Relaxed structures from a DFT study of Sn on Zn's site at the threading edge (a-type) dislocation in ZnO (P63mc)

They can include metastable forms and reference structures, such as a clean host or a free molecule. Learned potentials proposed many of the starting structures, and made any amorphous part.

The defect in the dipole's cell (O340SnZn339, charge +2), relaxed in r2SCAN:
680
Lattice="27.3351 0 0 1.646 28.0585 -0.0001 0 0 10.4225" pbc="T T T"
Zn 16.331 0.234 0.012
Zn 19.716 0.205 0.015
Zn 23.128 0.282 0.006
Zn 12.924 0.368 0.001
Zn 18.17 14.121 0.005
Zn 21.251 14.107 0.013
Zn 24.27 14.349 0
Zn 19.707 16.881 0.017
Zn 22.682 17.131 0.041
Zn 16.738 17.178 0.006
Zn 13.747 17.443 0
Zn 25.671 17.433 0.014
Zn 18.364 19.978 0.015
Zn 15.442 20.267 0.019
Zn 12.381 20.42 0.007
Zn 27.026 20.41 0.02
Zn 2.846 20.514 0.001
Zn 21.475 22.796 0.009
Zn 24.951 23.021 0.035
Zn 14.412 23.06 0.011
Zn 11.044 23.212 0.001
Zn 28.349 23.185 0.011
Zn 19.666 25.533 0.041
Zn 16.251 25.639 0.018
Zn 23.089 25.588 0.034
Zn 12.817 25.842 0.006
Zn 26.546 25.768 0.016
Zn 2.645 25.929 0.002
Zn 21.039 19.947 0.063
Zn 23.965 20.247 0.057
O 11.869 8.74 1.949
O 27.577 8.748 1.948
O 3.186 9.046 1.919
O 8.903 8.998 1.921
O 6.054 9.308 1.872
O 1.494 11.834 1.935
O 10.597 11.81 1.936
O 4.494 12.081 1.914
O 7.621 12.066 1.914
O 12.187 14.637 1.95
O 9.171 14.848 1.938
O 2.931 14.858 1.94
O 6.056 14.929 1.935
O 16.333 0.193 2.003
O 19.716 0.162 2.005
O 23.119 0.239 1.997
O 12.935 0.331 1.994
O 26.572 0.414 1.988
O 9.5 0.548 1.99
O 2.686 0.602 1.987
O 6.093 0.658 1.99
O 18.032 2.884 1.985
O 21.407 2.895 1.983
O 14.657 2.962 1.982
O 24.811 2.991 1.979
O 11.25 3.127 1.981
O 0.923 3.173 1.98
O 4.383 3.41 1.994
O 7.805 3.375 1.991
O 19.72 5.618 1.971
O 16.39 5.656 1.97
O 23.061 5.66 1.969
O 13.043 5.773 1.967
O 26.435 5.785 1.967
O 2.534 6.02 1.972
O 9.641 5.983 1.97
O 6.104 6.358 2.002
O 18.124 8.443 1.961
O 21.313 8.44 1.961
O 14.962 8.55 1.956
O 24.482 8.546 1.957
O 19.714 11.269 1.961
O 22.81 11.344 1.96
O 16.622 11.354 1.957
O 13.588 11.57 1.951
O 25.846 11.565 1.953
O 18.184 14.145 1.961
O 21.24 14.133 1.967
O 15.186 14.4 1.959
O 24.242 14.381 1.966
O 27.237 14.643 1.954
O 19.71 16.909 1.965
O 16.774 17.218 1.972
O 22.642 17.188 1.999
O 13.781 17.467 1.968
O 25.635 17.457 1.979
O 1.349 17.648 1.962
O 10.74 17.647 1.956
O 4.474 17.745 1.952
O 7.624 17.743 1.95
O 18.401 20.061 2
O 20.987 20.087 2.042
O 15.491 20.278 1.984
O 23.901 20.254 2.016
O 12.407 20.429 1.973
O 26.993 20.415 1.984
O 2.833 20.513 1.968
O 6.043 20.55 1.962
O 9.247 20.519 1.963
O 17.988 22.797 2.021
O 14.438 23.045 1.998
O 24.918 22.999 2.021
O 11.054 23.2 1.983
O 28.336 23.167 1.992
O 4.365 23.259 1.978
O 7.709 23.271 1.976
O 19.668 25.499 2.037
O 23.065 25.534 2.03
O 16.274 25.588 2.014
O 26.531 25.732 2.004
O 12.83 25.815 1.996
O 2.637 25.904 1.989
O 6.038 25.984 1.984
O 9.424 25.956 1.986
O 21.322 22.78 2.067
Sn 19.643 21.647 2.517
Zn 16.324 2.094 2.606
Zn 19.723 2.063 2.608
Zn 23.133 2.138 2.603
Zn 12.914 2.231 2.6
Zn 26.578 2.305 2.599
Zn 9.475 2.446 2.599
Zn 2.701 2.496 2.599
Zn 6.086 2.553 2.603
Zn 14.688 4.845 2.594
Zn 18.046 4.768 2.598
Zn 21.401 4.778 2.597
Zn 24.776 4.872 2.593
Zn 0.861 5.049 2.592
Zn 11.3 5.008 2.591
Zn 4.344 5.295 2.61
Zn 7.84 5.257 2.609
Zn 16.51 7.522 2.597
Zn 19.718 7.486 2.598
Zn 22.931 7.524 2.597
Zn 13.35 7.624 2.592
Zn 26.1 7.63 2.592
Zn 1.835 7.796 2.587
Zn 10.279 7.776 2.586
Zn 7.355 8.037 2.595
Zn 4.724 8.116 2.628
Zn 18.139 10.293 2.601
Zn 21.287 10.29 2.602
Zn 15.028 10.401 2.595
Zn 24.407 10.395 2.597
Zn 11.996 10.593 2.583
Zn 27.445 10.6 2.584
Zn 9.008 10.841 2.566
Zn 3.088 10.885 2.569
Zn 6.054 11.11 2.556
Zn 19.707 13.1 2.61
Zn 16.594 13.189 2.602
Zn 22.83 13.177 2.608
Zn 13.588 13.419 2.589
Zn 25.847 13.411 2.592
Zn 1.504 13.678 2.582
Zn 10.593 13.657 2.578
Zn 4.518 13.909 2.579
Zn 7.585 13.895 2.577
Zn 21.275 15.934 2.636
Zn 18.126 15.951 2.619
Zn 15.162 16.236 2.603
Zn 24.264 16.215 2.613
Zn 12.178 16.484 2.593
Zn 27.247 16.487 2.601
Zn 2.95 16.7 2.592
Zn 9.144 16.69 2.588
Zn 6.049 16.771 2.587
Zn 19.703 18.657 2.631
Zn 13.863 19.313 2.61
Zn 25.54 19.298 2.629
Zn 1.29 19.499 2.603
Zn 10.787 19.498 2.597
Zn 4.453 19.598 2.594
Zn 7.634 19.596 2.592
Zn 16.02 22.057 2.637
Zn 12.685 22.274 2.601
Zn 26.695 22.257 2.612
Zn 2.714 22.373 2.599
Zn 6.041 22.413 2.594
Zn 9.357 22.379 2.595
Zn 17.938 24.751 2.647
Zn 14.48 24.928 2.62
Zn 24.864 24.883 2.634
Zn 28.304 25.044 2.611
Zn 4.36 25.133 2.602
Zn 7.721 25.144 2.601
Zn 11.083 25.076 2.606
Zn 19.662 27.421 2.627
Zn 16.241 27.509 2.614
Zn 23.087 27.458 2.618
Zn 26.54 27.626 2.611
Zn 12.807 27.711 2.606
Zn 2.654 27.792 2.602
Zn 9.414 27.842 2.603
Zn 6.047 27.868 2.602
Zn 16.798 19.022 2.652
Zn 22.583 18.998 2.656
Zn 23.325 22.022 2.656
Zn 21.381 24.732 2.658
O 1.833 7.787 4.545
O 10.291 7.765 4.545
O 4.718 7.989 4.536
O 7.376 7.969 4.526
O 11.996 10.585 4.55
O 27.451 10.59 4.549
O 9.009 10.833 4.528
O 3.096 10.867 4.528
O 6.054 11.092 4.502
O 10.587 13.65 4.545
O 1.516 13.667 4.547
O 4.526 13.896 4.533
O 7.581 13.883 4.533
O 6.051 16.764 4.55
O 19.46 21.706 4.54
O 16.33 2.095 4.595
O 19.719 2.066 4.595
O 12.92 2.241 4.59
O 23.127 2.153 4.59
O 26.571 2.322 4.587
O 2.696 2.502 4.592
O 9.479 2.45 4.592
O 6.087 2.55 4.595
O 18.047 4.779 4.578
O 21.396 4.791 4.577
O 14.696 4.854 4.577
O 24.769 4.888 4.575
O 11.307 5.017 4.577
O 0.855 5.061 4.577
O 4.346 5.28 4.598
O 7.836 5.253 4.594
O 16.515 7.529 4.563
O 19.717 7.497 4.566
O 22.925 7.534 4.563
O 13.359 7.625 4.556
O 26.094 7.634 4.556
O 18.139 10.303 4.564
O 21.286 10.3 4.566
O 15.029 10.403 4.558
O 24.407 10.397 4.56
O 19.708 13.118 4.57
O 16.595 13.201 4.564
O 22.831 13.186 4.569
O 13.584 13.416 4.557
O 25.862 13.399 4.559
O 18.142 15.984 4.572
O 21.269 15.966 4.588
O 15.172 16.244 4.568
O 24.288 16.197 4.576
O 12.182 16.48 4.563
O 27.255 16.481 4.569
O 2.957 16.692 4.556
O 9.142 16.683 4.553
O 19.734 18.745 4.564
O 22.627 18.965 4.6
O 16.874 19.056 4.596
O 13.899 19.311 4.582
O 25.535 19.299 4.599
O 1.289 19.493 4.577
O 10.801 19.491 4.571
O 4.453 19.595 4.567
O 7.638 19.593 4.565
O 23.269 22.022 4.645
O 16.08 22.073 4.621
O 12.703 22.269 4.596
O 26.68 22.256 4.609
O 2.707 22.377 4.588
O 6.04 22.417 4.58
O 9.364 22.38 4.582
O 17.939 24.689 4.639
O 14.497 24.924 4.613
O 24.846 24.875 4.628
O 4.355 25.144 4.589
O 11.094 25.08 4.595
O 28.29 25.053 4.602
O 7.724 25.153 4.588
O 19.666 27.386 4.622
O 16.251 27.51 4.607
O 23.078 27.46 4.612
O 26.528 27.638 4.601
O 12.816 27.718 4.598
O 2.646 27.805 4.593
O 9.418 27.848 4.593
O 6.046 27.877 4.591
O 21.39 24.646 4.655
Zn 6.085 6.393 5.118
Zn 6.059 9.285 5.14
Zn 16.332 0.229 5.225
Zn 19.713 0.203 5.229
Zn 23.129 0.286 5.22
Zn 12.924 0.369 5.214
Zn 26.58 0.449 5.21
Zn 2.689 0.621 5.205
Zn 9.493 0.571 5.207
Zn 6.091 0.669 5.205
Zn 18.031 2.917 5.209
Zn 21.407 2.927 5.206
Zn 14.654 2.991 5.203
Zn 24.816 3.023 5.2
Zn 0.928 3.197 5.195
Zn 11.244 3.152 5.196
Zn 4.386 3.409 5.196
Zn 7.799 3.384 5.194
Zn 19.72 5.635 5.196
Zn 16.386 5.671 5.192
Zn 23.064 5.674 5.19
Zn 13.032 5.784 5.179
Zn 26.446 5.796 5.177
Zn 2.554 6.031 5.156
Zn 9.618 5.995 5.157
Zn 18.123 8.442 5.199
Zn 21.314 8.438 5.199
Zn 14.961 8.544 5.194
Zn 24.486 8.537 5.194
Zn 11.87 8.727 5.186
Zn 27.581 8.734 5.187
Zn 3.2 9.029 5.174
Zn 8.904 8.989 5.171
Zn 16.613 11.344 5.204
Zn 19.713 11.258 5.21
Zn 22.819 11.327 5.208
Zn 25.864 11.539 5.196
Zn 13.576 11.554 5.192
Zn 1.509 11.813 5.181
Zn 10.589 11.794 5.181
Zn 7.614 12.047 5.17
Zn 4.503 12.062 5.172
Zn 18.173 14.128 5.22
Zn 21.25 14.107 5.228
Zn 24.279 14.336 5.215
Zn 15.161 14.378 5.203
Zn 12.165 14.616 5.193
Zn 27.266 14.617 5.197
Zn 2.95 14.84 5.189
Zn 9.157 14.831 5.187
Zn 6.057 14.915 5.185
Zn 19.703 16.896 5.242
Zn 16.742 17.188 5.231
Zn 13.753 17.445 5.214
Zn 25.68 17.431 5.225
Zn 1.378 17.633 5.21
Zn 10.721 17.631 5.204
Zn 4.485 17.736 5.2
Zn 7.619 17.734 5.198
Zn 15.461 20.265 5.248
Zn 12.392 20.418 5.219
Zn 27.035 20.41 5.233
Zn 2.85 20.513 5.213
Zn 9.241 20.516 5.208
Zn 6.047 20.551 5.205
Zn 14.397 23.065 5.247
Zn 11.042 23.211 5.217
Zn 28.356 23.186 5.226
Zn 4.372 23.274 5.211
Zn 7.707 23.282 5.208
Zn 16.244 25.644 5.241
Zn 12.814 25.844 5.22
Zn 26.55 25.771 5.231
Zn 2.646 25.929 5.214
Zn 6.039 26.001 5.208
Zn 9.419 25.973 5.21
Zn 22.716 17.096 5.252
Zn 18.41 20.002 5.288
Zn 23.974 20.234 5.277
Zn 17.808 22.846 5.298
Zn 24.982 23.025 5.269
Zn 19.664 25.52 5.261
Zn 23.102 25.606 5.255
Zn 21.64 22.864 5.381
Zn 21.123 19.698 5.475
O 3.186 9.045 7.13
O 8.903 8.998 7.132
O 6.054 9.307 7.083
O 1.495 11.832 7.146
O 10.597 11.81 7.147
O 4.494 12.08 7.126
O 7.621 12.065 7.125
O 9.171 14.847 7.149
O 6.056 14.928 7.146
O 16.337 0.195 7.214
O 19.715 0.164 7.217
O 23.118 0.24 7.209
O 12.936 0.334 7.206
O 26.57 0.413 7.2
O 9.501 0.547 7.202
O 2.685 0.601 7.199
O 6.093 0.657 7.201
O 18.033 2.887 7.196
O 21.406 2.896 7.194
O 14.658 2.963 7.193
O 24.81 2.991 7.191
O 11.251 3.127 7.192
O 0.923 3.172 7.191
O 4.383 3.409 7.205
O 7.805 3.375 7.203
O 19.72 5.62 7.182
O 16.39 5.658 7.181
O 23.061 5.661 7.18
O 13.043 5.774 7.178
O 26.435 5.785 7.178
O 2.534 6.019 7.184
O 9.641 5.983 7.181
O 6.103 6.358 7.213
O 18.125 8.446 7.172
O 21.313 8.443 7.172
O 24.482 8.547 7.168
O 14.963 8.552 7.168
O 11.869 8.74 7.16
O 27.578 8.747 7.16
O 19.715 11.275 7.172
O 22.809 11.348 7.172
O 16.624 11.36 7.168
O 13.588 11.57 7.162
O 25.848 11.562 7.165
O 21.24 14.145 7.181
O 18.188 14.159 7.174
O 15.184 14.401 7.17
O 24.247 14.377 7.179
O 12.186 14.636 7.161
O 27.24 14.64 7.164
O 2.932 14.857 7.151
O 19.715 16.956 7.184
O 16.764 17.216 7.189
O 22.666 17.182 7.207
O 13.776 17.466 7.179
O 25.644 17.452 7.19
O 1.354 17.648 7.173
O 10.737 17.646 7.167
O 4.476 17.745 7.163
O 7.624 17.743 7.161
O 18.41 20.076 7.219
O 23.926 20.249 7.229
O 15.48 20.285 7.203
O 12.406 20.425 7.183
O 27.005 20.414 7.196
O 2.838 20.514 7.179
O 9.247 20.519 7.174
O 6.045 20.55 7.173
O 14.447 23.038 7.227
O 24.911 22.986 7.245
O 11.059 23.197 7.197
O 28.332 23.164 7.206
O 4.365 23.259 7.19
O 7.71 23.271 7.188
O 19.674 25.496 7.248
O 23.066 25.542 7.241
O 16.275 25.599 7.231
O 26.528 25.729 7.216
O 12.833 25.814 7.209
O 2.636 25.903 7.2
O 6.038 25.983 7.195
O 9.426 25.954 7.198
O 21.053 20.045 7.313
O 17.932 22.793 7.276
O 21.416 22.762 7.308
Zn 16.325 2.095 7.817
Zn 19.722 2.063 7.819
Zn 23.133 2.138 7.815
Zn 12.914 2.232 7.812
Zn 26.577 2.304 7.81
Zn 9.475 2.446 7.81
Zn 2.7 2.495 7.81
Zn 6.086 2.552 7.814
Zn 14.689 4.846 7.805
Zn 18.046 4.77 7.809
Zn 21.401 4.779 7.808
Zn 24.776 4.872 7.805
Zn 0.86 5.049 7.804
Zn 11.3 5.009 7.802
Zn 4.344 5.294 7.821
Zn 7.841 5.257 7.82
Zn 16.51 7.524 7.808
Zn 19.718 7.488 7.809
Zn 22.93 7.526 7.808
Zn 13.351 7.625 7.803
Zn 26.099 7.63 7.804
Zn 1.836 7.795 7.799
Zn 10.28 7.776 7.797
Zn 7.356 8.037 7.807
Zn 4.725 8.114 7.839
Zn 18.14 10.297 7.812
Zn 21.286 10.293 7.813
Zn 15.03 10.404 7.805
Zn 24.405 10.397 7.808
Zn 11.996 10.593 7.794
Zn 27.446 10.598 7.796
Zn 9.008 10.841 7.777
Zn 3.089 10.884 7.78
Zn 6.054 11.11 7.767
Zn 19.708 13.108 7.821
Zn 16.598 13.197 7.811
Zn 22.826 13.182 7.82
Zn 13.588 13.419 7.8
Zn 25.851 13.408 7.806
Zn 1.506 13.676 7.793
Zn 10.592 13.657 7.789
Zn 4.52 13.908 7.79
Zn 7.586 13.894 7.788
Zn 18.141 15.974 7.826
Zn 21.27 15.957 7.837
Zn 15.161 16.239 7.817
Zn 24.275 16.209 7.833
Zn 12.176 16.484 7.804
Zn 27.254 16.484 7.812
Zn 2.954 16.699 7.803
Zn 9.143 16.689 7.8
Zn 6.05 16.771 7.799
Zn 16.84 19.048 7.823
Zn 13.871 19.314 7.823
Zn 25.552 19.295 7.839
Zn 1.297 19.498 7.816
Zn 10.788 19.497 7.808
Zn 4.455 19.598 7.805
Zn 7.635 19.596 7.803
Zn 19.667 21.657 7.776
Zn 16.103 22.066 7.814
Zn 12.698 22.268 7.812
Zn 26.686 22.253 7.826
Zn 2.713 22.373 7.811
Zn 6.041 22.413 7.805
Zn 9.36 22.378 7.806
Zn 17.946 24.703 7.837
Zn 14.489 24.923 7.828
Zn 24.856 24.874 7.842
Zn 28.301 25.042 7.822
Zn 4.36 25.133 7.813
Zn 7.722 25.144 7.812
Zn 11.087 25.073 7.816
Zn 19.663 27.41 7.835
Zn 16.245 27.509 7.826
Zn 23.083 27.456 7.835
Zn 26.538 27.623 7.822
Zn 12.809 27.71 7.817
Zn 2.652 27.791 7.813
Zn 9.415 27.841 7.814
Zn 6.047 27.867 7.814
Zn 19.686 18.73 7.872
Zn 22.613 18.985 7.911
Zn 23.259 22.01 7.857
Zn 21.378 24.686 7.863
O 4.717 7.99 9.747
O 7.375 7.969 9.737
O 9.008 10.832 9.739
O 3.094 10.867 9.739
O 6.052 11.092 9.713
O 4.524 13.896 9.745
O 7.579 13.883 9.744
O 16.329 2.099 9.806
O 19.72 2.068 9.807
O 12.92 2.24 9.802
O 23.127 2.15 9.802
O 26.571 2.321 9.798
O 9.479 2.45 9.803
O 2.696 2.502 9.803
O 6.087 2.55 9.807
O 18.048 4.779 9.79
O 21.397 4.791 9.789
O 14.695 4.855 9.788
O 24.769 4.888 9.786
O 11.306 5.017 9.788
O 0.855 5.061 9.789
O 4.346 5.28 9.809
O 7.835 5.252 9.805
O 16.514 7.528 9.774
O 19.718 7.497 9.777
O 22.926 7.534 9.774
O 13.358 7.624 9.767
O 26.094 7.634 9.767
O 1.832 7.788 9.756
O 10.29 7.765 9.757
O 18.139 10.301 9.775
O 21.287 10.3 9.776
O 15.027 10.4 9.769
O 24.407 10.397 9.771
O 11.995 10.584 9.761
O 27.448 10.592 9.761
O 19.708 13.115 9.782
O 16.591 13.196 9.773
O 22.832 13.185 9.781
O 13.58 13.412 9.768
O 25.855 13.407 9.773
O 10.584 13.649 9.757
O 1.513 13.668 9.758
O 18.137 15.974 9.781
O 21.274 15.959 9.79
O 15.162 16.237 9.784
O 24.263 16.218 9.798
O 12.176 16.478 9.774
O 27.247 16.483 9.781
O 2.953 16.692 9.767
O 9.139 16.682 9.765
O 6.048 16.764 9.761
O 19.703 18.722 9.816
O 16.837 19.044 9.794
O 13.883 19.309 9.797
O 25.521 19.301 9.812
O 1.282 19.493 9.79
O 10.793 19.491 9.782
O 4.449 19.595 9.779
O 7.634 19.593 9.776
O 16.11 22.06 9.844
O 12.707 22.268 9.809
O 26.669 22.257 9.825
O 2.703 22.377 9.799
O 6.039 22.418 9.791
O 9.365 22.381 9.794
O 14.502 24.923 9.824
O 24.842 24.877 9.838
O 4.354 25.144 9.801
O 11.096 25.081 9.806
O 28.289 25.053 9.813
O 7.724 25.153 9.799
O 19.664 27.396 9.833
O 16.252 27.509 9.823
O 23.077 27.453 9.829
O 26.529 27.637 9.813
O 12.817 27.716 9.809
O 2.646 27.804 9.804
O 9.418 27.848 9.804
O 6.046 27.877 9.802
O 22.576 19.007 9.863
O 23.233 22.025 9.881
O 17.952 24.686 9.853
O 21.378 24.653 9.873
O 19.674 21.659 10.011
Zn 6.085 6.393 10.33
Zn 26.579 0.448 10.42
Zn 2.689 0.621 10.416
Zn 9.493 0.57 10.417
Zn 6.091 0.669 10.416
Zn 18.032 2.918 10.42
Zn 21.409 2.928 10.417
Zn 14.653 2.992 10.414
Zn 24.815 3.022 10.411
Zn 0.928 3.197 10.406
Zn 11.243 3.152 10.407
Zn 4.386 3.409 10.407
Zn 7.799 3.384 10.406
Zn 19.721 5.635 10.407
Zn 16.386 5.671 10.403
Zn 23.065 5.675 10.401
Zn 13.032 5.784 10.39
Zn 26.446 5.796 10.388
Zn 2.554 6.032 10.368
Zn 9.618 5.994 10.369
Zn 18.123 8.44 10.41
Zn 21.315 8.438 10.41
Zn 14.96 8.542 10.405
Zn 24.486 8.537 10.405
Zn 11.87 8.726 10.398
Zn 27.58 8.736 10.398
Zn 3.199 9.029 10.385
Zn 8.904 8.988 10.383
Zn 6.058 9.285 10.351
Zn 16.612 11.34 10.414
Zn 19.713 11.256 10.421
Zn 22.819 11.327 10.419
Zn 25.861 11.544 10.407
Zn 13.574 11.551 10.404
Zn 1.509 11.814 10.393
Zn 10.588 11.793 10.392
Zn 7.613 12.047 10.382
Zn 4.502 12.062 10.383
Zn 15.159 14.372 10.414
Zn 12.163 14.615 10.404
Zn 27.264 14.619 10.409
Zn 2.948 14.841 10.401
Zn 9.155 14.831 10.398
Zn 6.056 14.915 10.396
Zn 1.373 17.632 10.421
Zn 10.717 17.631 10.415
Zn 4.482 17.736 10.411
Zn 7.616 17.734 10.409
Zn 9.236 20.518 10.419
Zn 6.044 20.551 10.417
Zn 17.853 22.829 10.405
Zn 4.369 23.273 10.421
Zn 7.706 23.283 10.418
Zn 6.039 26.001 10.419
Zn 9.419 25.973 10.42
